{"compound": "Ta3Ge5Si (001) surface", "space_group": "#5", "system": "20.3 Å thick film", "method": "DFT (PBEsol)", "E_vac − E_F [eV]": 4.73}
{"compound": "SnSi3CGe3 (010) surface", "space_group": "#8", "system": "3.8 Å thick film", "method": "vdW-DF", "E_vac − E_F [eV]": 4.73}
{"compound": "Ge-IV (110) surface", "system": "4.9 Å film with H-terminated surfaces", "method": "r2SCAN meta-GGA", "ionization energy [eV]": 5.01}
{"compound": "trigonal LiNbO3 (11-20) surface", "system": "5.2 Å thick film", "method": "vdW-DF2", "calculated minimum direct band gap [eV]": 3.415, "experiment": "bulk LiNbO3 (R3c): smallest direct gap = 4.3 eV (single crystal, 298 K, direct transition)"}
{"compound": "chalcopyrite CuInSe2 (110) surface", "space_group": "#122", "system": "8.2 Å thick film", "method": "DFT (PBEsol)", "calculated minimum direct band gap [eV]": 0.660, "experiment": "bulk CuInSe2 (chalcopyrite, I-42d): band gap = 1.04 eV"}
{"compound": "Ba2TiSnO6", "space_group": "#38", "system": "point defect V_{Ba}⁰, 30 atoms/cell", "method": "rSCAN", "highest spin moment of any atom [Bohr magnetons]": 0.160}
{"compound": "Rb2KAsCl5F", "space_group": "#107", "method": "PBEsol+D3(BJ)", "remark": "doubtful: it includes the strain energy of another functional's geometry", "formation energy from the elements [eV atom⁻¹]": -1.75}
{"compound": "CoMn (10-10) surface", "space_group": "#166", "system": "4.2 Å thick film", "method": "DFT (PBEsol)", "remark": "doubtful", "calculated electronic band gap [eV]": 0.00}
{"compound": "TlGaPAs (11-20) surface", "space_group": "#160", "system": "6.2 Å thick film", "method": "SCAN", "ionization energy [eV]": 5.21}
{"compound": "ordered W0.6Mo0.4N", "space_group": "#8", "system": "point defect B_{i}⁰, pure-element reservoirs, 30-atom supercell", "method": "r2SCAN meta-GGA", "remark": "doubtful", "E_form [eV]": 2.54}
{"compound": "TaMoSe4", "space_group": "#187", "system": "point defect V_{Mo}⁰, pure-element reservoirs, 24-atom supercell", "method": "PBE+D3(BJ)", "E_form [eV]": 5.25}
{"compound": "LiZrSiP (100) surface", "space_group": "#129", "system": "5.3 Å thick film", "method": "DFT-LDA", "density of states within about 0.2 eV of the Fermi energy [states/eV per atom]": 0.716}
{"compound": "1T-HfSe2", "system": "two-dimensional (2D) nanosheet, layer count 4", "method": "LAK", "calculated electronic band gap [eV]": 0.87, "experiment": "HfSe2 (P-3m1): band gap = 1.13 eV (n-type)"}
{"compound": "Ni2B", "space_group": "#140", "system": "point defect O_{B}, 1 in every 8 substituted", "method": "DFT (PBEsol)", "substitution energy E_sub [eV]": 1.74}
{"compound": "Au3Bi (100) surface", "space_group": "#59", "system": "9.3 Å thick film", "method": "RPBE", "calculated electronic band gap [eV]": 0.00}
{"compound": "Bi3Fe3S8", "space_group": "R-3m", "method": "PW91", "magnetization M [μ_B/atom]": 0.90}
{"compound": "WTe2", "system": "Sb substituting for W in a sheet, 1 in 12", "method": "DFT (PBE)", "highest spin moment of any atom [Bohr magnetons]": 0.143}
{"compound": "ZnSeO4 (001) surface", "space_group": "#13", "system": "9.6 Å thick film", "method": "HSE06@PBE", "remark": "doubtful: the cells may differ in a second way, such as a distortion that only some of them made, so their differences needn't come from the stated change", "calculated minimum direct band gap [eV]": 4.812}
{"compound": "Ti4GeC3", "space_group": "#215", "system": "point defect P_{Ge}, 1 in every 4 substituted", "method": "DFT-LDA", "calculated electronic gap between occupied and empty levels [eV]": 0.000}
{"compound": "TaSiC2", "space_group": "#156", "system": "point defect V_{C}⁰ (site 2 of 6), 36 atoms/cell", "method": "DFT (PBEsol)", "density of states within about 0.4 eV of the Fermi energy [states/eV per atom]": 0.279}
{"compound": "HfTiH2", "space_group": "Pm", "method": "DFT (PBE)", "average distance from Hf to its 4 nearest neighbors [Å]": 1.993}
{"compound": "In3GaAl2P6", "space_group": "#115", "system": "point defect In_{Al}⁰, pure-element reservoirs, 24-atom supercell", "method": "MACE-MPA-0 (machine-learned potential)", "E_form [eV]": 0.85}
{"compound": "NbAs2 (110) surface", "space_group": "#139", "system": "4.8 Å thick film", "method": "DFT (PBEsol)", "density of states within about 0.2 eV of the Fermi energy [states/eV per atom]": 0.695}
{"compound": "rock-salt ZnO", "space_group": "Fm-3m", "system": "(001) surface, 6.5 Å film", "method": "DFT (PBE)", "ionization energy [eV]": 5.15, "experiment": "ZnO (P63mc): ionisation energy = 7.92 eV"}
{"compound": "HfTaNbC3", "space_group": "Imm2", "system": "neutral Nb-on-Hf antisite, 30-atom cell, from the pure elements", "method": "PET-OMat-S (machine-learned potential)", "E_form [eV]": 1.09}
{"compound": "CdAlCrS4", "space_group": "Imma", "method": "WC", "remark": "doubtful: it includes the strain energy of another functional's geometry", "formation energy from the elements [eV atom⁻¹]": -0.91}
{"compound": "LiInTi2O6", "space_group": "R3", "system": "Sn substituting for In, 1 in 4", "method": "DFT (PBEsol)", "length of lattice vector a [Å]": 5.110, "c-axis lattice parameter [Å]": 14.30, "average bond length at the dopant site (6 nearest neighbors) [Å]": 2.150, "atomic volume change ΔΩ/Ω_0 [%]": 0.198}
{"compound": "Rb2N2O3Se2S", "space_group": "#6", "method": "DFT (PBEsol)", "remark": "doubtful", "reciprocal of the direction-averaged inverse hole effective mass [m₀]": 2.910}
{"compound": "BiSbSeTe2", "space_group": "#12", "system": "two-dimensional (2D) nanosheet, 1-layer-thick film", "method": "PBE+D3(BJ)", "electron effective mass m* [m₀]": 0.10}
{"compound": "TiNbGeSi3 (100) surface", "space_group": "#5", "system": "6.3 Å thick film", "method": "r2SCAN meta-GGA", "E_vac − E_F [eV]": 4.32}
{"compound": "LiAlF4 (110) surface", "space_group": "#215", "system": "5.9 Å thick film", "method": "DFT (PBEsol)", "specific surface energy [J/m2]": 0.28}
{"compound": "Cu4OSe", "space_group": "#215", "method": "MACE-MPA-0 (machine-learned potential)", "formation energy from the elements [eV atom⁻¹]": -0.18}